r²SCAN gives a (100)-oriented ferrous sulfate surface (No. 31) (8.9 Å film) (remark: not the ground state) an E_surf of 0.48 J m-2.

r²SCAN gives a (11-20)-oriented SrPdP surface (No. 194) (4.1 Å film) an E_surf of 1.06 J m-2.

GGA-PBEsol predicts that a (100)-oriented Mn2Fe2Co3 surface (No. 44) (6.1 Å film) (remark: doubtful) has an E_surf of 3.18 J m-2.

MS0 predicts that a (100)-oriented PtSnS surface (No. 29) (9.2 Å film) (remark: doubtful: it includes the strain energy of another functional's geometry) has an E_surf of 1.09 J m-2.

GGA-PBEsol predicts that the (100) surface of GdTiO3 (Pnma) (11.2 Å film) (remark: doubtful) has an E_surf of 1.32 J m-2.

rev-vdW-DF2 gives a (001)-oriented Sr4Ag surface (No. 87) (6.0 Å film) (remark: doubtful: it includes the strain energy of another functional's geometry) an E_surf of 0.52 J m-2.

GGA-PBEsol predicts that the (11-20) surface of Pd2Ni2AgIn5 (P3m1) (4.4 Å film) has an E_surf of 1.03 J m-2.

HISS predicts that a (100)-oriented B5As3Sb2 surface (No. 5) (11.7 Å film) (remark: doubtful: it includes the strain energy of another functional's geometry) has an E_surf of 1.99 J m-2.